1. V2AlC MAX phase (P63/mmc), neutral V vacancy, 32-atom cell, from the pure elements: PBEsol E_f 4.0 eV
2. NaFeO2 (No. 12), V_Fe^×, relative to the pure elements, supercell of 32 atoms: PBEsol (remark: doubtful) E_f 1.8 eV